DD-RSH-CAM (Thomas-Fermi range) run on amorphous oxide of indium, magnesium and zinc, metal atomic ratio 3:1:2 (remark: a learned potential made the glass; this method's gaps are too wide, to judge by measurements; larger cells give narrower gaps) finished: calculated gap with band-tail states included = 3.70 eV